Compound; System; Functional; Remark; Harmonic freq. (intensity-weighted avg.) [1/cm]
α-cristobalite SiO2(101) with 4.9 single silanols per nm²; "band of the Si-O stretch of OH bonded to Si (mixed with the motion of the slab's own bonds; 3 modes per cell) at the reacting site before the step O-HfBr3* + H2O → O-HfBr2(OH)* + HBr (earlier: HfBr4 binds at O-H and loses Br as HBr), 1.6 nm² cell"; rev-vdW-DF2; such values missed their lab check in r2SCAN+rVV10; 945